Simulation summary

Task: estimate the PBE0-D3(BJ)/SMD//B3LYP-D4 result for Si–Si bond breaking by NH$_{3}$ attack on Si(SiH$_{3}$)$_{2}$(OH)-SiH$_{3}$ in water (cluster model for Si) (3 further explicit waters, etchant at 1 mol/L, a second alternative to the lowest path found, associative path) (remark: this method missed its lab check; rough, as a constrained structure stands in for a saddle).
Answer: effective activation Gibbs energy at 25 °C (maximum rise above the lowest preceding minimum, reactants included) 121.0 kJ mol⁻¹

Task: estimate the r2SCAN-D4/SMD//B3LYP-D4 result for the cleavage of the Si–O bond by aqueous HF$_{2}$⁻ in the SiF$_{3}$-OSi(OH)F$_{2}$ cluster model of SiO$_{2}$ (3 further explicit waters, etchant at 1 mol/L, associative path) (remark: this method missed its lab check).
Answer: maximum Gibbs energy rise from the reactants or any on- or off-path minimum to a later transition state at 25 °C 25.9 kJ mol⁻¹ and per-bond log10 TST rate (rate in s⁻¹) for 1 M etchant at T = 25 °C 8.3

Q: What does ωB97M-V/SMD//B3LYP-D4 give for B–N bond cleavage in B(NH$_{2}$)$_{2}$–NHB(NH$_{2}$)$_{2}$ (cluster model of BN) by aqueous HF (3 further explicit waters, etchant at 1 mol/L, associative path) (remark: this method missed its lab check; probably overstates the barrier, as another protonated group would leave first)?
A: The effective activation Gibbs energy at 25 °C (maximum rise above the lowest preceding minimum, reactants included) is 41.1 kJ mol⁻¹ and the per-bond log10 TST rate (rate in s⁻¹) for 1 M etchant at T = 25 °C is 5.6.

Task: estimate the ωB97M-V/SMD//B3LYP-D4 result for H$_{3}$PO$_{4}$-facilitated water attack on cluster-modeled SiGe (Si(GeH$_{3}$)$_{3}$-OH) with Si-O bond rupture in an aqueous medium (3 further explicit waters, etchant at 1 mol/L, an alternative to the lowest path found, direct path with no adduct) (remark: this method missed its lab check).
Answer: effective activation Gibbs energy at 25 °C (maximum rise above the lowest preceding minimum, reactants included) 82.7 kJ mol⁻¹

Q: What does ωB97M-V/C-PCM//B3LYP-D4 give for Si–Si scission by aqueous HF/H$_{3}$O⁺ in SiF$_{3}$-SiH$_{3}$ (Si cluster model) (3 further explicit waters, etchant at 1 mol/L, its parts already together, associative path) (remark: this method missed its lab check)?
A: The effective activation Gibbs energy at 25 °C (maximum rise above the lowest preceding minimum, reactants included) is 163.9 kJ mol⁻¹ and the log10(k$_{Eyring}$/s⁻¹) per bond at 25 °C with 1 mol/L pre-associated etchant is -15.9.

Task: estimate the ωB97M-V/SMD//B3LYP-D4 result for HF attack on a Si(OH)$_{3}$-OSi(OH)$_{3}$ cluster representing SiO$_{2}$ with Si–O bond rupture in aqueous medium (1 further explicit water, etchant at 1 mol/L, an alternative to the lowest path found, associative path) (remark: this method missed its lab check).
Answer: effective activation Gibbs energy at 25 °C (maximum rise above the lowest preceding minimum, reactants included) 73.0 kJ mol⁻¹

Task: estimate the ωB97M-V/C-PCM//B3LYP-D4 result for the aqueous oxidation of the Si-Sb bond of SiH2(OH)-SbH2 (a cluster model of antimony-doped silicon) by H2SO5 (3 further explicit waters, etchant at 1 mol/L, its parts already together, one-step oxidation) (remark: this method missed its lab check; a lower path may exist).
Answer: effective activation Gibbs energy at 25 °C (maximum rise above the lowest preceding minimum, reactants included) 63.4 kJ mol⁻¹ and log10(k$_{Eyring}$/s⁻¹) per bond at 25 °C with 1 mol/L pre-associated etchant 1.7

Task: estimate the r2SCAN-D4/SMD//B3LYP-D4 result for H$_{3}$PO$_{4}$ attack on a Si(OH)$_{2}$F-OSiH$_{3}$ cluster representing SiO$_{2}$ with Si–O bond rupture in aqueous medium (2 further explicit waters, etchant at 1 mol/L, associative path) (remark: this method missed its lab check).
Answer: effective activation Gibbs energy at 25 °C (maximum rise above the lowest preceding minimum, reactants included) 47.9 kJ mol⁻¹ and per-bond log10 TST rate (rate in s⁻¹) for 1 M etchant at T = 25 °C 4.4

Task: estimate the ωB97M-V/SMD//B3LYP-D4 result for the oxidative attack of H$_{2}$O$_{2}$ on the Si–Si bond of SiH(OH)$_{2}$–SiH$_{3}$ (a cluster representing silicon) in water (3 further explicit waters, etchant at 1 mol/L, a second alternative to the lowest path found, multistep oxidation) (remark: this method missed its lab check).
Answer: effective activation Gibbs energy at 25 °C (maximum rise above the lowest preceding minimum, reactants included) 99.7 kJ mol⁻¹

Task: estimate the PBE0-D3(BJ)/SMD//B3LYP-D4 result for the aqueous oxidation of the Si-H bond of Si(OH)-H on an edge of a ten-atom cage cut from silicon and capped with H, as on a (100) face (a cluster model of silicon) by ClO⁻ (3 further explicit waters, etchant at 1 mol/L, multistep oxidation) (remark: this method missed its lab check; only the oxidant's O transfer was searched, and its Cl transfer may be much faster).
Answer: effective activation Gibbs energy at 25 °C (maximum rise above the lowest preceding minimum, reactants included) 50.2 kJ mol⁻¹ and per-bond log10 TST rate (rate in s⁻¹) for 1 M etchant at T = 25 °C 4.0

Q: What does r2SCAN-D4/SMD//B3LYP-D4 give for the aqueous cleavage of the Si-O bond of Si(OSi(OH)3)2(OH)-OSi(OH)3 (a cluster model of SiO2) by water (helped by H3PO4) (3 further explicit waters, etchant at 1 mol/L, an alternative to the lowest path found, associative path) (remark: this method missed its lab check)?
A: The effective activation Gibbs energy at 25 °C (maximum rise above the lowest preceding minimum, reactants included) is 79.3 kJ mol⁻¹.

Task: estimate the ωB97M-V/C-PCM//B3LYP-D4 result for the aqueous oxidation of the Ga-As bond of Ga(OH)2(H2O)-AsH2 (a cluster model of GaAs) by H2O2 (6 further explicit waters, etchant at 1 mol/L, multistep oxidation) (remark: this method missed its lab check; probably too high, as this functional overestimates saddles with a long O-O bond; the metal has fewer neighbors than in many solids, so may react far more easily than its film; the metal may hold too few waters; ωB97M-V's barriers on metals are below measured ones).
Answer: effective activation Gibbs energy at 25 °C (maximum rise above the lowest preceding minimum, reactants included) 115.8 kJ mol⁻¹ and per-bond log10 TST rate (rate in s⁻¹) for 1 M etchant at T = 25 °C -7.5

Task: estimate the PBE0-D3(BJ)/SMD//B3LYP-D4 result for the aqueous cleavage of the B-O bond of B(OH)2-OSi(OH)3 (a cluster model of borosilicate glass) by H3PO4 (no further explicit waters, etchant at 1 mol/L, an alternative to the lowest path found, associative path) (remark: this method missed its lab check).
Answer: effective activation Gibbs energy at 25 °C (maximum rise above the lowest preceding minimum, reactants included) 51.8 kJ mol⁻¹

Task: estimate the PBE0-D3(BJ)/SMD//B3LYP-D4 result for the aqueous cleavage of the Si-O bond of Si(OH)3-OB(OH)3⁻ (a cluster model of borosilicate glass) by H3PO4 with H3O⁺ (3 further explicit waters, etchant at 1 mol/L, its parts already together, associative path) (remark: this method missed its lab check).
Answer: effective activation Gibbs energy at 25 °C (maximum rise above the lowest preceding minimum, reactants included) 61.7 kJ mol⁻¹ and log10(k$_{Eyring}$/s⁻¹) per bond at 25 °C with 1 mol/L pre-associated etchant 2.0

Q: What does ωB97M-V/SMD//B3LYP-D4 give for the breaking of the Zr-O bond in a cluster model of ZrO$_{2}$, Zr(OH)F$_{2}$-OZr(OH)$_{3}$, on reaction with F⁻ in the aqueous phase (3 further explicit waters, etchant at 1 mol/L, an alternative to the lowest path found, a path on which the metal first binds the new group) (remark: this method missed its lab check; the metal has fewer neighbors than in many solids, so may react far more easily than its film; the metal may hold too few waters; ωB97M-V's barriers on metals are below measured ones; forms with a further bridge, which can be much lower, were left out)?
A: The effective activation Gibbs energy at 25 °C (maximum rise above the lowest preceding minimum, reactants included) is 63.5 kJ mol⁻¹.

Task: estimate the ωB97M-V/C-PCM//B3LYP-D4 result for HF attack on a Sc(OH)$_{2}$(H$_{2}$O)-OSc(OH)$_{2}$(H$_{2}$O) cluster representing Sc$_{2}$O$_{3}$ with Sc–O bond rupture in aqueous medium (3 further explicit waters, etchant at 1 mol/L, a path on which the metal first binds the new group) (remark: this method missed its lab check; the metal has fewer neighbors than in many solids, so may react far more easily than its film; the metal may hold too few waters; ωB97M-V's barriers on metals are below measured ones; forms with a further bridge, which can be much lower, were left out).
Answer: effective activation Gibbs energy at 25 °C (maximum rise above the lowest preceding minimum, reactants included) 38.4 kJ mol⁻¹ and per-bond log10 TST rate (rate in s⁻¹) for 1 M etchant at T = 25 °C 6.1

Task: estimate the PBE0-D3(BJ)/SMD//B3LYP-D4 result for the Sc-O bond-breaking reaction in wet etching of Sc silicate by aqueous H$_{3}$PO$_{4}$ (cluster model Sc(OH)$_{2}$(H$_{2}$O)-OSi(OH)$_{3}$) (3 further explicit waters, etchant at 1 mol/L, an alternative to the lowest path found, a path on which the metal first binds the new group) (remark: this method missed its lab check; the metal has fewer neighbors than in many solids, so may react far more easily than its film; the metal may hold too few waters; ωB97M-V's barriers on metals are below measured ones; forms with a further bridge, which can be much lower, were left out).
Answer: effective activation Gibbs energy at 25 °C (maximum rise above the lowest preceding minimum, reactants included) 64.5 kJ mol⁻¹

Q: What does PBE0-D3(BJ)/SMD//B3LYP-D4 give for aqueous Sc-O scission with H$_{2}$O$_{2}$ as the etching species (no O-O cleavage, ScF$_{2}$(H$_{2}$O)-OSc(OH)$_{2}$(H$_{2}$O) cluster for Sc$_{2}$O$_{3}$) (3 further explicit waters, etchant at 1 mol/L, an alternative to the lowest path found, a path on which the metal first binds the new group) (remark: this method missed its lab check; the metal has fewer neighbors than in many solids, so may react far more easily than its film; the metal may hold too few waters; ωB97M-V's barriers on metals are below measured ones; forms with a further bridge, which can be much lower, were left out)?
A: The effective activation Gibbs energy at 25 °C (maximum rise above the lowest preceding minimum, reactants included) is 47.3 kJ mol⁻¹.

Task: estimate the PBE0-D3(BJ)/SMD//B3LYP-D4 result for the cleavage of the Hf–O bond by aqueous HF$_{2}$⁻ in the Hf(OH)$_{3}$-OHf(OH)$_{3}$ cluster model of HfO$_{2}$ (3 further explicit waters, etchant at 1 mol/L, a path on which the metal first binds the new group) (remark: this method missed its lab check; the metal has fewer neighbors than in many solids, so may react far more easily than its film; the metal may hold too few waters; ωB97M-V's barriers on metals are below measured ones; forms with a further bridge, which can be much lower, were left out).
Answer: effective activation Gibbs energy at 25 °C (maximum rise above the lowest preceding minimum, reactants included) 55.4 kJ mol⁻¹ and per-bond log10 TST rate (rate in s⁻¹) for 1 M etchant at T = 25 °C 3.1

Q: What does r2SCAN-D4/SMD//B3LYP-D4 give for the breaking of the Si-Ge bond in a cluster model of SiGe, SiH$_{2}$(GeH$_{3}$)-GeH$_{3}$, on reaction with F⁻ in the aqueous phase (4 further explicit waters, etchant at 1 mol/L, associative path) (remark: this method missed its lab check; ωB97M-V's barriers for Ge and SiGe are far above those from measured etch rates)?
A: The effective activation Gibbs energy at 25 °C (maximum rise above the lowest preceding minimum, reactants included) is 74.1 kJ mol⁻¹ and the per-bond log10 TST rate (rate in s⁻¹) for 1 M etchant at T = 25 °C is -0.2.

Q: What does r2SCAN-D4/SMD//B3LYP-D4 give for the aqueous cleavage of the Si-H bond of SiH2(GeH3)-H (a cluster model of SiGe) by HF with H3O⁺ (3 further explicit waters, etchant at 1 mol/L, its parts already together, direct path with no adduct) (remark: this method missed its lab check)?
A: The effective activation Gibbs energy at 25 °C (maximum rise above the lowest preceding minimum, reactants included) is 86.5 kJ mol⁻¹ and the log10(k$_{Eyring}$/s⁻¹) per bond at 25 °C with 1 mol/L pre-associated etchant is -2.4.

Q: What does r2SCAN-D4/SMD//B3LYP-D4 give for the aqueous oxidation of the Si-Ge bond of SiH2(OH)-GeH3 (a cluster model of SiGe) by H2O2 with HF (3 further explicit waters, etchant at 1 mol/L, its parts already together, multistep oxidation) (remark: this method missed its lab check; ωB97M-V's barriers for Ge and SiGe are far above those from measured etch rates)?
A: The effective activation Gibbs energy at 25 °C (maximum rise above the lowest preceding minimum, reactants included) is 51.1 kJ mol⁻¹ and the log10(k$_{Eyring}$/s⁻¹) per bond at 25 °C with 1 mol/L pre-associated etchant is 3.8.

Task: estimate the LC-ωPBE-D3(BJ)/SMD//B3LYP-D4 result for the aqueous cleavage of the Si-H bond of Si(OSiH3)(SiH3)2-H (a cluster model of silicon's native oxide) by acid hydrolysis with H3O⁺ (3 further explicit waters, etchant at 1 mol/L, an alternative to the lowest path found, associative path) (remark: this method missed its lab check; a structure keeps a stray imaginary mode; probably too high, as the hydronium must stay beside the bond).
Answer: effective activation Gibbs energy at 25 °C (maximum rise above the lowest preceding minimum, reactants included) 132.6 kJ mol⁻¹

Task: estimate the ωB97M-V/C-PCM//B3LYP-D4 result for the aqueous oxidation of the Ge-H bond of GeH(SiH3)2-H (a cluster model of SiGe) by HO2⁻ (3 further explicit waters, etchant at 1 mol/L, one-step oxidation) (remark: this method missed its lab check; probably too high, as this functional overestimates saddles with a long O-O bond; ωB97M-V's barriers for Ge and SiGe are far above those from measured etch rates).
Answer: effective activation Gibbs energy at 25 °C (maximum rise above the lowest preceding minimum, reactants included) 141.9 kJ mol⁻¹ and per-bond log10 TST rate (rate in s⁻¹) for 1 M etchant at T = 25 °C -12.1

Task: estimate the ωB97M-V/SMD//B3LYP-D4 result for SiGe oxide etching by acid hydrolysis with H$_{3}$O⁺(aq) (cluster Ge(OH)$_{3}$-OSiH$_{3}$, Ge-O bond broken) (1 further explicit water, etchant at 1 mol/L, associative path) (remark: this method missed its lab check; with so few waters the barrier may be far off).
Answer: effective activation Gibbs energy at 25 °C (maximum rise above the lowest preceding minimum, reactants included) 57.8 kJ mol⁻¹, per-bond log10 TST rate (rate in s⁻¹) for 1 M etchant at T = 25 °C 2.7 and per-bond log_10(k$_{TST}$/L mol⁻¹ s⁻¹) at 25 °C in the dilute limit 2.7

Q: What does LC-ωPBE-D3(BJ)/SMD//B3LYP-D4 give for Si–Si bond oxidation by H$_{2}$O$_{2}$ in water (Si(OH)$_{3}$-Si(SiH$_{3}$)$_{2}$GeH$_{3}$ cluster model of SiGe) (3 further explicit waters, etchant at 1 mol/L, an alternative to the lowest path found, multistep oxidation) (remark: this method missed its lab check)?
A: The effective activation Gibbs energy at 25 °C (maximum rise above the lowest preceding minimum, reactants included) is 132.0 kJ mol⁻¹.

Task: estimate the ωB97M-V/SMD//B3LYP-D4 result for the wet-etch scission of the Si-N bond in the silicon-rich nitride cluster Si(SiH$_{3}$)$_{2}$(NH$_{2}$)-NHSiH$_{3}$ by HF (3 further explicit waters, etchant at 1 mol/L, an alternative to the lowest path found, associative path) (remark: this method missed its lab check; rough, as a constrained structure stands in for a saddle; ωB97M-V's Si-N barriers are far below those from measured etch rates).
Answer: effective activation Gibbs energy at 25 °C (maximum rise above the lowest preceding minimum, reactants included) 80.1 kJ mol⁻¹

Q: What does ωB97M-V/SMD//B3LYP-D4 give for the aqueous cleavage of the Si-O bond of Si(OH)F2-OH by two HF (3 further explicit waters, etchant at 1 mol/L, its parts already together, associative path) (remark: this method missed its lab check)?
A: The effective activation Gibbs energy at 25 °C (maximum rise above the lowest preceding minimum, reactants included) is 39.6 kJ mol⁻¹ and the log10(k$_{Eyring}$/s⁻¹) per bond at 25 °C with 1 mol/L pre-associated etchant is 5.9.

Q: What does LC-ωPBE-D3(BJ)/SMD//B3LYP-D4 give for rupture of the Mo–O bond of MoO$_{2}$(OH)-OMoO$_{2}$OH (a molecular model of MoO$_{3}$) on attack by acetic acid in water (3 further explicit waters, etchant at 1 mol/L, a path on which the metal first binds the new group) (remark: this method missed its lab check; the metal has fewer neighbors than in many solids, so may react far more easily than its film; the metal may hold too few waters; ωB97M-V's barriers on metals are below measured ones; forms with a further bridge, which can be much lower, were left out)?
A: The effective activation Gibbs energy at 25 °C (maximum rise above the lowest preceding minimum, reactants included) is 40.7 kJ mol⁻¹ and the per-bond log10 TST rate (rate in s⁻¹) for 1 M etchant at T = 25 °C is 5.7.

Q: What does LC-ωPBE-D3(BJ)/SMD//B3LYP-D4 give for the aqueous oxidation of the Si-P bond of SiH2(OH)-PH2 (a cluster model of phosphorus-doped silicon) by peracetic acid (3 further explicit waters, etchant at 1 mol/L, a second alternative to the lowest path found, multistep oxidation) (remark: this method missed its lab check)?
A: The effective activation Gibbs energy at 25 °C (maximum rise above the lowest preceding minimum, reactants included) is 116.5 kJ mol⁻¹.

Task: estimate the r2SCAN-D4/SMD//B3LYP-D4 result for the aqueous cleavage of the Si-O bond of Si(OSiH3)2(OH)-OH (a cluster model of SiO2) by HF2⁻ with NH4⁺ (3 further explicit waters, etchant at 1 mol/L, its parts already together, an alternative to the lowest path found, associative path) (remark: this method missed its lab check).
Answer: effective activation Gibbs energy at 25 °C (maximum rise above the lowest preceding minimum, reactants included) 60.3 kJ mol⁻¹

Task: estimate the PBE0-D3(BJ)/SMD//B3LYP-D4 result for the aqueous cleavage of the Si-Si bond of SiH2F-SiH3 (a cluster model of silicon) by HF2⁻ with NH4⁺ (3 further explicit waters, etchant at 1 mol/L, its parts already together, associative path) (remark: this method missed its lab check).
Answer: effective activation Gibbs energy at 25 °C (maximum rise above the lowest preceding minimum, reactants included) 75.6 kJ mol⁻¹ and log10(k$_{Eyring}$/s⁻¹) per bond at 25 °C with 1 mol/L pre-associated etchant -0.4